Computed values

GeSbP (Pm, #6); r2SCAN+rVV10; electron mass (along b) 0.22 m_e; electron mass (at 3° from c) 0.28 m_e; electron mass (at 3° from the normal to the bc plane) 2.6 m_e
UVSe3 (Pnma); r2SCAN meta-GGA; electron mass (along c) 2.0 m_e; electron mass (along a) 6.0 m_e; electron mass (along b) 7.0 m_e
RbTl$_{4}$Br$_{2}$Cl$_{3}$ (Immm, #71); r2SCAN+rVV10; electron mass (along b) 0.38 m_e; electron mass (along a) 0.42 m_e; electron mass (along c) 3.1 m_e
NH$_{4}$AlBr$_{4}$ (I4$_{1}$/a, #88); r2SCAN+rVV10; electron mass (in the ab plane) 0.36 m_e; electron mass (along c) 0.43 m_e
C6H4N10S2Zn (C2/c); r2SCAN+rVV10; electron mass (at 7° from the normal to the bc plane) 3.1 m_e; electron mass (along b) 3.8 m_e; electron mass (at 7° from c) 5.5 m_e
Ba2PbB6O12 (R-3c); r2SCAN meta-GGA; electron mass (in the ab plane) 1.5 m_e; electron mass (along c) 1.5 m_e
C$_{24}$H$_{42}$As$_{2}$Br$_{2}$Pd (P$\bar{1}$, #2); r2SCAN+rVV10; electron mass (at 23° from [110]) 1.2 m_e; electron mass (at 21° from b) 3.5 m_e; electron mass (at 5° from the normal to the ab plane) 10 m_e
Cs$_{4}$CaZn$_{3}$F$_{12}$ (R$\bar{3}$m, #166); r2SCAN meta-GGA; electron mass (in the ab plane) 0.52 m_e; electron mass (along c) 0.47 m_e